Simulation summary

With DFT-PBEsol, we obtain for ordered In₀.₂₅Ga₀.₅Al₀.₂₅P (space group P3m1) a mean atomic volume of 21.5 Å³/atom.
Calculations on Bi₂Au₃Na₂Cs (space group R3̄m) with LAK (remark: doubtful: it relaxed to a cell whose proportions differ from the given one's by over 8%) yield a mean atomic volume of 32.5 Å³/atom.
Calculations on Ni6TaSb (space group Cmmm) with DFT-PBEsol yield a mean atomic volume of 12.1 Å³/atom.
Calculations on Sn₂Ca (space group P2₁/m) with DFT-PBEsol yield a mean atomic volume of 26.6 Å³/atom.